First-principles data

Compound, System, Theory, Remark, Result
the gas-phase protolysis Ta(CH3O)2I3 + CH3OH → Ta(CH3O)3I2 + HI, -, transition-state theory with Eckart tunneling on PW6B95-D3(BJ)//ωB97X-D3(BJ), "the same calculation in ωB97M-V missed its lab check on rates; overstated, as the saddle lies below the reactants", log₁₀ of the second-order rate constant (cm³ molecule⁻¹ s⁻¹) in the infinite-pressure limit at 100 °C -16.0; log₁₀ of the second-order rate constant (cm³ molecule⁻¹ s⁻¹) in the infinite-pressure limit at 200 °C -15.7; log₁₀ of the second-order rate constant (cm³ molecule⁻¹ s⁻¹) in the infinite-pressure limit at 300 °C -15.5; log₁₀ of the second-order rate constant (cm³ molecule⁻¹ s⁻¹) in the infinite-pressure limit at 400 °C -15.4
non-crystalline In-Zn oxide of metal composition In:Zn = 1:2, "In atom (bonded to 5 O; 3.53 Å from the defect) at an O vacancy (charge 0; the missing O was bonded to 2 In and 2 Zn; nearest metals In at 1.5 Å, Zn at 1.9 Å, Zn at 2.4 Å, In at 2.5 Å and Zn at 2.9 Å)", DFT (r2SCAN), not checked against measurements; a learned potential made the glass; includes a lasting rearrangement of the glass; with the core hole its sign may differ, initial-state In 1s core-level shift (CLS) from the mean In binding energy in the defect-free film -0.24 eV; initial-state In 1s core-level binding energy shift relative to the same atom in the defect-free structure -0.02 eV
monoclinic hafnium dioxide, "copper-scandium pair (Cu_i–Sc_Hf), charge 0, atom: Sc with 7 O at 2.06 to 2.40 Å and 1 Cu at 2.44 Å, part of the defect", HSE06 ΔSCF on r2SCAN geometries, "such values missed their lab check, which had only other elements", Sc 2p binding energy minus that of scandium substituting for hafnium in charge state -1 -0.03 eV
"Mg-doped SiGe (F-43m, 6.25% of Si sites substituted, 1.5×10²¹ cm⁻³)", "ordered alloy, periodic array of neutral dopants, at the undoped r2SCAN lattice, no spin-orbit coupling", LAK on r2SCAN geometries, not checked against measurements, "energy shift of the top of the valence band on doping, with the cores of the host atoms lined up 0.454 eV; Bloch spectral weight of the VB edge 73 %; Mg character of the VBM 2.9 %; shift of the conduction band minimum on doping, referenced to the host atomic cores 0.149 eV; Bloch spectral weight of the CB edge 94 %; Mg-projected weight of the conduction-band edge 0.8 %"